DFT results

HSE06 predicts that a (110) slab of Sc3BC3 (about 12 Å thick (on the ordered crystal's own axes), with Hf for the outermost Sc) has an electronic density of states near the Fermi level (within about 0.2 eV) of 0.216 states/eV per atom.
HSEsol predicts that a free-standing 2D crystal of Sn2HfSiO6 (space group R3) (3 layers) (remark: doubtful) has an EA of 2.21 eV.
HSE06 predicts that the (11-20) surface of CaScSe2 (space group R-3m) (7.9 Å film) (remark: doubtful: it includes the strain energy of another functional's geometry) has a γ_surf of 0.86 J/m^2.
PBEsol gives neutral Si_Ge in LaIrGe2Si (space group I4mm) (25-atom cell) an electronic density of states near the Fermi level (within about 0.4 eV) of 0.323 states/eV per atom.
r²SCAN predicts that Ag substituting for Au in B11 TiAu (space group P4/nmm) (1 in 16) has an electronic density of states near the Fermi level (within about 0.4 eV) of 0.533 states/eV per atom.
MS-B86bl gives Ge_In in La3Ir8In (space group R3m) (1 in 4) (remark: doubtful: it includes the strain energy of another functional's geometry) a ΔE_sub of 0.29 eV.
B1WC gives K_Na (site 1 of 2) in Na2SrSnCl6 (space group R3) (1 in 8) a theoretical largest E_g near the Fermi energy of 4.825 eV and a theoretical HOMO-LUMO energy gap ΔE_HL of 4.825 eV.
r²SCAN predicts that a (010) slab of silicon(IV) sulfide (SiS2) (about 12 Å thick, with O for the outermost S) has an EA of 3.74 eV.